compound; symmetry; case; method; net unpaired spin inside the atomic Voronoi polyhedron [electrons]
4H-SiC; P63mc; vanadium (V, which isn't a vacancy) on Si's site, 4H polytype, charge 0, spin 1/2, on the quasi-cubic site of Si, about Cs symmetry, nucleus: Si with 4 C at 1.87 to 1.89 Å, 3.09 Å from the atom with the most spin, mean of 2 alike, the higher in isotropic coupling's size of 2 such; r2SCAN on HSE06 geometries; 0.008